Calculated properties

We ran r2SCAN+rVV10 on Ca3CuZr2N4 (R3m) and found that its heat of formation is -1.37 eV atom⁻¹.

When ErYbMg$_{2}$ (P4/mmm) is calculated with PBEsol, quasi-harmonic to first order, the α$_{L}$ (directional mean, 300 K, PBEsol) is 17.1 10⁻⁶/K, the average α$_{L}$ (PBEsol, 300–1000 K) is 17.8 10⁻⁶/K, the GGA-PBEsol mean Grüneisen coefficient at 300 K is 1.19 and the PBEsol thermal pressure coefficient at 300 K is 1.85 MPa/K.

We ran DFT (r2SCAN) on BaAu (Fm-3m) and found that its calculated density is 7.54 g/cm³, its energy relative to competing phases is 31 meV/atom, its cohesive energy is 3.49 eV atom⁻¹ and its density of states at the Fermi level is 0.64 per eV per atom.

We ran hybrid DFT (HSE06) on Na2SrHgSb2 (Pmn21) and found that its calculated band gap is 0.55 eV.

We ran DFT (r2SCAN) on a (100) slab of rock-salt SnP (Fm-3m) and found that its work function Φ is 4.35 eV.

We ran phonons alone in r2SCAN, at 300 K on Li$_{2}$YCu$_{2}$Si$_{2}$ (R-3m) and found that its mean free path of conduction electrons at 300 K with the r2SCAN meta-GGA is 14.8 nm.

When ThCu$_{2}$Sn$_{2}$ (P4/nmm) is calculated with DFT (r2SCAN), the heat of formation is -0.37 eV atom⁻¹.

When Li$_{2}$ZnTeSe (P3m1) is calculated with DFT (r2SCAN), the heat of formation is -1.05 eV atom⁻¹.

We ran DFT (r2SCAN) on LuHfN$_{2}$ (R-3m) and found that its middle principal plasma frequency normalised by the highest is 0.97.

When Bi$_{2}$Si$_{2}$Se$_{3}$I$_{2}$ (P-3m1) is calculated with r2SCAN+D4, the calculated band gap is 0.37 eV.

We ran DFT (r2SCAN) on Al (P-3m1) and found that its magnetic moment per atom is 0.00 Bohr magnetons per atom.

When Ta$_{2}$CrRu (Fm-3m) is calculated with DFT (r2SCAN), the calculated band gap is 0.00 eV.

We ran r2SCAN, of the electrons alone, at long wavelengths on LaP$_{3}$O$_{9}$ (C2/m) and found that its RI is 1.622 and its birefringence magnitude is 0.057. Experiment gives LaP3O9 (amorphous) a refractive index of 1.6 (at 546.1 nm).

We ran DFT-PBEsol on Ca4BiAsI2 (No. 166) and found that its calculated density is 4.53 g/cm³.

When LuZr$_{2}$Be$_{3}$B$_{3}$ (P-6m2) is calculated with DFT (r2SCAN), the bulk modulus of elasticity is 155 GPa, the shear elastic modulus is 133 GPa and the Young's modulus is 311 GPa.

We ran DFT (r2SCAN) on BaCu$_{2}$O$_{4}$ (I4$_{1}$/a) and found that its calculated density is 5.87 g/cm³, its energy relative to competing phases is 42 meV/atom and its cohesive energy is 4.43 eV atom⁻¹.

We ran DFT (r2SCAN) on K$_{2}$Au (I4/mmm) and found that its electrical resistivity of a square nanowire 8 nm wide at 300 K (r2SCAN) is 72.1 micro-ohm cm.

When MgAlBO4 (Pnma) is calculated with hybrid DFT (HSE06), the calculated band gap is 8.31 eV.

When LuOI (C2/m) is calculated with r2SCAN+D4, the wavenumber of the lowest optical phonon at the Γ point is 20 cm-1 and the wavenumber of the highest vibrational mode at the Brillouin zone center with TO–LO splitting is 563 cm-1.

When Pt$_{5}$GaP (P4/mmm) is calculated with DFT (r2SCAN), the calculated band gap is 0.00 eV.

When HgInGaSe2 (P3m1) is calculated with r2SCAN+rVV10 with independent particles and HSE06's gap, the independent-particle electronic dielectric constant is 7.77, the spread of the absorption onset energy E$_{onset}$ between polarisations is 0.92 eV, the maximum theoretical power conversion efficiency (PCE) of a solar absorber layer 500 nm thick is 25.9 % and the α(589 nm) is 1.98 per μm.

When BaHf(BO$_{3}$)$_{2}$ (R-3) (temperature: 300) is calculated with DFT (r2SCAN), the phonon thermal conductivity κ$_{ph}$ in the direction where it is highest, from the Boltzmann equation with r2SCAN at 300 K is 2.56 W/m-K, the minimum principal component of κ$_{ph}$(300 K) from the BTE at the r²SCAN level is 1.32 W/m-K, the ratio of maximum to minimum directional lattice thermal conductivity at 300 K from the Boltzmann transport equation with the r2SCAN functional is 1.93, the κ$_{L}$ (avg., isotopically pure, 300 K, r2SCAN-BTE) is 2.17 W/m-K, the mean fractional phonon linewidth at T = 300 K from r²SCAN Boltzmann transport calculations is 4.7 % and the fraction of the phonon thermal conductivity carried by interband tunneling at 300 K (r2SCAN BTE) is 15 %.

We ran hybrid DFT (HSE06) on BaO (P6$_{3}$/mmc) and found that its calculated band gap is 3.49 eV. Experiment gives BaO (Fm-3m) a band gap of 4.2 eV (single crystal).

When Cu3MgS8 (R-3) is calculated with DFT (r2SCAN), the calculated density is 3.87 g/cm³, the energy relative to competing phases is 38 meV/atom, the cohesive energy is 3.47 eV atom⁻¹ and the density of states at the Fermi level is 0.43 per eV per atom.

We ran r2SCAN+rVV10 on ThGeS (P4/nmm) and found that its fraction of incident solar radiation absorbed by a flat surface is 50 %, its plasmonic FOM (−Re ε/Im ε) at 633 nm is 0.00, its R at 633 nm is 43 %, its visible light transmittance of a film 10 nm thick is 38 %, its reflectance difference between polarizations at 633 nm is 2 points and its middle principal plasma frequency normalised by the highest is 1.

We ran r2SCAN+rVV10 on Sc$_{2}$Ti$_{2}$Si$_{2}$H (I4/mmm) and found that its heat of formation is -0.75 eV atom⁻¹.

When CaGeSe2 (P21/m) is calculated with DFT (r2SCAN), the magnetic moment per atom is 0.00 Bohr magnetons per atom.

When Na$_{2}$Pd (I4/mcm) is calculated with DFT (r2SCAN), the fraction of incident solar radiation absorbed by a flat surface is 39 %, the plasmonic FOM (−Re ε/Im ε) at 633 nm is 0.53, the R at 633 nm is 59 %, the visible light transmittance of a film 10 nm thick is 48 %, the reflectance difference between polarizations at 633 nm is 27 points and the middle principal plasma frequency normalised by the highest is 0.60.

When Cs$_{2}$CaF$_{4}$ (I4/mmm) is calculated with r2SCAN+rVV10, the wavenumber of the lowest optical phonon at the Γ point is 56 cm-1 and the wavenumber of the highest vibrational mode at the Brillouin zone center with TO–LO splitting is 463 cm-1.

We ran DFT (r2SCAN) on Ta4GeP (P4/mcc) and found that its magnetic moment per atom is 0.00 Bohr magnetons per atom.

When Na$_{2}$LiNbSe$_{4}$ (C2) is calculated with r2SCAN+rVV10, the calculated density is 4.11 g/cm³, the energy relative to competing phases is 20 meV/atom and the cohesive energy is 3.83 eV atom⁻¹.

We ran G0W0 with spin-orbit coupling on Li2HgSBr2 (No. 36) and found that its calculated band gap is 5.50 eV.